Q: What does HSE06 give for the (010) surface of Hg3Zn2Se2Te3 [Cm] (4.3 Å film)?
A: The electron affinity is 3.4 eV.